formula  case  method  remark  transition-state Ni–N bond length for the bond being broken [Å]  magnitude of the imaginary vibrational wavenumber at the saddle point, slab kept rigid [cm^-1]  net charge on the adsorbate at the saddle point (Bader partitioning) [e]  zero-point energy correction to the forward activation energy [eV]
elementary step Ni(CH3N(CH3)CH2CHN(CH3)CH3)_ad → Ni_ad + CH3N(CH3)CH2CHN(CH3)CH3_ad on silicon-terminated NiSi2(111)  -  rev-vdW-DF2  an earlier saddle may be higher  3.14  87  -0.96  -0.05
the reaction Ni(CH3NC(CH3)NCH2)* → Ni* + CH3NC(CH3)NCH2* on Al/Ni-terminated NiAl(110)  -  rev-vdW-DF2  -  2.37  113  -1.58  -0.04
reaction Ni(iPr-amd)2* → Ni(iPr-amd)* + iPr-amd* on Ni/Si-terminated NiSi(111)  iPr-amd: N,N'-diisopropylacetamidinate  rev-vdW-DF2  the barrier may be far too high, as the path may not begin at the reactant's lowest pose  2.50  169  -1.27  -0.01